Computed values

Q: What does r2SCAN with a full core hole give for an O atom (neighbours Ga at 1.82 Å (which has 4 O), Zn at 2.02 Å (5 O), In at 2.08 Å (5 O); 2.38 Å from the defect) at an O vacancy (charge +2; the missing O was bonded to 1 In and 2 Ga; nearest metals In at 2.3 Å, Ga at 2.5 Å, Zn at 2.9 Å, Ga at 3.1 Å and Ga at 3.5 Å) in reduced-density amorphous InGaZnO₄ (ρ = 5.53 g cm⁻³) (1 eV broadening, energy scale calibrated to ZnO's measured peak) (remark: such values missed their lab check; a learned potential made the glass)?
A: The O K-edge XANES onset energy at σ = 0.25 Mb is 531.80 eV, the normalized first moment of the O K-edge XAS spectrum over 528–548 eV is 538.17 eV, the energy of the 1st of 2 peaks in the oxygen K-edge X-ray absorption spectrum is 535.0 eV and the energy position of oxygen K-edge XANES peak 2 of 2 is 537.3 eV.